DFT results

[r2SCAN] an O vacancy in amorphous InGaZnO4 (cooled at 3 K/ps), Fermi level at the conduction band minimum, against ½O2 (remark: a learned potential made the glass; not checked against measurements): standard deviation across samples of the minimum formation energy plus long-range diffusion barrier, charge +2 = 0.18 eV
[r2SCAN+rVV10] adsorbed SiCl₂ on amorphous SiO₂ at an OH coverage of 4.1 groups per nm², coverage 0.69 per nm², intact (remark: one small patch, and a learned potential made the glass; the surface is metastable, as it has a lower form; at best metastable, as a reacted form is lower in r2SCAN+rVV10): energy cost of deforming the surface to its adsorbed geometry = 0.51 eV, adsorbate distortion energy = 0.17 eV, interaction term of the adsorption energy, with adsorbate and surface in their deformed geometries = -1.72 eV, adsorption energy contribution from nonlocal vdW correlation = -0.19 eV, adsorption-induced change in zero-point energy = 0.04 eV, harmonic wavenumber of the highest-frequency adsorbate mode = 444 1/cm
[r2SCAN] amorphous mixed oxide of indium, gallium and zinc in the atomic proportions 1:2:1, Zn atom (bonded to 4 O; 3.43 Å from the defect) at an O vacancy (charge 0; the missing O was bonded to 1 In and 2 Ga; nearest metals Ga at 1.4 Å, In at 1.7 Å, Ga at 2.9 Å, Zn at 3.3 Å and Ga at 3.4 Å) (remark: such values missed their lab check; a learned potential made the glass; the sign means little, as η is near 1): C_Q(⁶⁷Zn) = -21.4 MHz, asymmetry parameter η of the electric field gradient tensor = 0.91
[optB88-vdW//r2SCAN+rVV10] amorphous HfO₂ with 6.7 OH/nm², reaction Hf(NO3)4 → Hf(NO3)3* + NO3*, 1.19 nm² cell (remark: r2SCAN+rVV10 missed its lab check on barriers; a higher saddle may lie on the way; a lower, reacted state exists; one patch of a glass that a learned potential made): E_a from the adsorbed state = 0.28 eV
[rev-vdW-DF2] subsurface interstitial S under the Ir(111) surface, 1.7 S atoms/nm², most stable site up to 2.15 Å deep (remark: metastable, as a structure with a displaced host atom lies lower): maximum atomic displacement d_max in the host = 1.17 Å, deformation energy E_def of the host lattice = 4.82 eV
[r2SCAN] chlorine interstitial defect in amorphous In-Ga-Zn oxide of metal composition In:Ga:Zn = 5:1:6, at a site where it rests at charge -1 as a chloride ion, with Cl bonded to Zn at 2.31 Å, Zn at 2.37 Å, In at 2.98 Å, Fermi level at the conduction band minimum, against ½Cl2 (remark: a learned potential made the glass; not checked against measurements; one site in one model): charged-state formation energy (q = -1) = -0.80 eV
[LAK on r2SCAN geometries] amorphous mixed oxide of indium, gallium and zinc in the atomic proportions 1:1:2, O atom (bonded to 2 In and 2 Zn at 1.93 to 2.24 Å), defect-free, quenched sample 5 (remark: such values missed their lab check; a learned potential made the glass): ¹⁷O quadrupolar coupling constant C_Q = 2.17 MHz
[ωB97M-V/SMD//B3LYP-D4] the aqueous cleavage of the Si-O bond of SiF3-OSi(NH2)3 (a cluster model of silicon oxynitride) by OH⁻, 3 further explicit waters, etchant at 1 mol/L, associative path (remark: this method missed its lab check; no saddle was found, so a constrained structure stands in for it): activation free energy from the separated reactants to the first transition state (Si–O bond formation) at 25 °C = 39.1 kJ mol⁻¹
[RPBE] PtAg3 (Pm-3m) (remark: not checked against measurements): squared Drude plasma energy = 43.8 eV²
[HSE06] Al₂O₃/GaN(0001) interface with a nearby oxygen vacancy, 1.1 Å into the amorphous Al2O3 from interface 1, the Ga face, (0001), of GaN against Al2O3, at a site bonded to 2 Al + 1 Ga (remark: one site in one model; includes a wider rearrangement of the stack; not converged with the cell's size; a lower structure may be missing; this method missed its lab check): U_eff (q = +1) = -0.20 eV
[binary-encounter-Bethe (BEB) theory on Hartree-Fock orbitals with an ωB97M-V threshold] gaseous Sn(hmds), name: (bis(trimethylsilyl)amido)tin (remark: not checked against measurements): electron-impact total ionization cross section (TICS) at 8 eV = 0.727 Å², electron-impact total ionization cross section (TICS) at 10 eV = 1.40 Å², electron-impact total ionization cross section (TICS) at 12 eV = 2.50 Å², electron-impact total ionization cross section (TICS) at 15 eV = 5.25 Å², electron-impact total ionization cross section (TICS) at 20 eV = 12.3 Å², electron-impact total ionization cross section (TICS) at 30 eV = 21.7 Å²
[transition-state theory on rev-vdW-DF2//r2SCAN+rVV10] native oxide of Co metal (wurtzite CoO(0001) model, 5.7 bridging OH groups per nm²), reaction MoCl5 → MoCl4* + Cl* at a full inhibitor layer of acetylacetone (enol) (bound by Hacac + OH* → C5H7O2* + H2O; 2.8 per nm²), 1.40 nm² cell, gas at 10 Pa (remark: not checked against measurements; a higher saddle may lie on the way; from a constrained structure, not a true saddle; its electronic state is in doubt; this method nearly closes the oxide's gap; with estimated vibrations): Arrhenius activation energy for reaction from the adsorbed state (400 °C) = 1.08 eV, common logarithm of the forward reaction rate coefficient (per second, from the adsorbed state) at 400 °C = 5.1, log10 of the forward rate per site in s⁻¹ at 400 °C, ignoring the reverse reaction = 4.1